{"formula": "ZnAlAsS", "sg": "No. 160", "case": "gap: HSE06, wavelength: 589, thickness: 500", "xc": "an independent-particle absorption spectrum (r2SCAN+rVV10, shifted to HSE06's gap)", "calculated blueshift of the optical absorption onset from the electronic band gap [eV]": 0.60, "refractive index at 589 nm": 2.72, "birefringence at 589 nm": 0.005}
{"formula": "Y₂InGe₂", "sg": "No. 127", "xc": "r2SCAN", "enthalpy of formation [eV atom⁻¹]": -0.81}
{"formula": "dimolybdenum carbide", "sg": "No. 162", "xc": "phonons alone in r2SCAN, at 300 K", "electron mean free path λ at room temperature (r2SCAN, with any SOC correction) [nm]": 2.3, "ρ_ph(300 K) [μΩ·cm]": 48.68, "expt.": "Mo2C (phase not stated): resistivity 71 μΩ cm"}
{"formula": "TlLuS₂", "sg": "No. 166", "xc": "r2SCAN+rVV10", "enthalpy of formation [eV atom⁻¹]": -1.69}